Computed values

[CCSD(T)//PBE0-D3(BJ)] gas-phase reaction Bi(OMe)3 + H2O → Bi(OH)(OMe)2 + MeOH (remark: not checked against measurements; the barrier from the reactants' complex may be much higher): apparent enthalpy barrier of the single step at 298 K, relative to infinitely separated reactants = 20.9 kJ mol⁻¹
[PBE0-D3(BJ)//ωB97X-D3(BJ)] gas-phase protolysis MoO2Br2 + HN(CH3)2 → MoO2(N(CH3)2)Br + HBr (remark: the same calculation in ωB97M-V missed its lab check on activation energies): ΔH‡(298 K) relative to separated reactants on the singlet surface = 25.9 kJ mol⁻¹